DFT results

Q: What does GGA-PBEsol give for the Σ5 (310)[001] symmetric tilt grain boundary in rutile TiO2 (remark: from thin grains and few k-points, so it can be tenths of an eV off; may depend on the cell's size)?
A: The E_HOMO − E_VBM,bulk is -0.11 eV and the lowest unoccupied level relative to the bulk CBM is 0.06 eV.

Task: estimate the GGA-PBEsol result for the Σ5 (740)/(810)[001] asymmetric tilt grain boundary in diamond-cubic Si (remark: from thin grains and few k-points, so it can be tenths of an eV off).
Answer: E_HOMO − E_VBM,bulk -0.12 eV and lowest unoccupied level relative to the bulk CBM 0.17 eV

Q: What does GGA-PBEsol give for the symmetric Σ17 (410) tilt boundary about [001] in diamond-structured C (remark: from thin grains and few k-points, so it can be tenths of an eV off)?
A: The E_HOMO − E_VBM,bulk is -0.38 eV and the lowest unoccupied level relative to the bulk CBM is -0.79 eV.

Q: What does r²SCAN give for the Σ51 (117)[1-10] symmetric tilt grain boundary in rock-salt MgO (remark: from thin grains and few k-points, so it can be tenths of an eV off; the two grains' band edges are offset, which narrows the gap)?
A: The E_HOMO − E_VBM,bulk is 0.10 eV and the lowest unoccupied level relative to the bulk CBM is -1.66 eV.

Task: estimate the GGA-PBEsol result for the Σ3 (10-10) twin boundary in corundum Al2O3 (remark: from thin grains and few k-points, so it can be tenths of an eV off).
Answer: E_HOMO − E_VBM,bulk 0.54 eV and lowest unoccupied level relative to the bulk CBM 0.00 eV

Q: What does r²SCAN give for the Σ83 (119)[1-10] symmetric tilt grain boundary in diamond-cubic Ge (remark: from thin grains and few k-points, so it can be tenths of an eV off; a lower structure may exist; may depend on the cell's size)?
A: The E_HOMO − E_VBM,bulk is -0.24 eV and the lowest unoccupied level relative to the bulk CBM is -0.14 eV.

Q: What does r²SCAN give for the (-101) twin boundary in β-Ga2O3 (remark: from thin grains and few k-points, so it can be tenths of an eV off; the two grains' band edges are offset, which narrows the gap)?
A: The E_HOMO − E_VBM,bulk is 0.34 eV and the lowest unoccupied level relative to the bulk CBM is -0.17 eV.

Task: estimate the r²SCAN result for the (301)[010] symmetric tilt grain boundary in rutile SnO2 (remark: from thin grains and few k-points, so it can be tenths of an eV off).
Answer: E_HOMO − E_VBM,bulk -0.05 eV and lowest unoccupied level relative to the bulk CBM 0.02 eV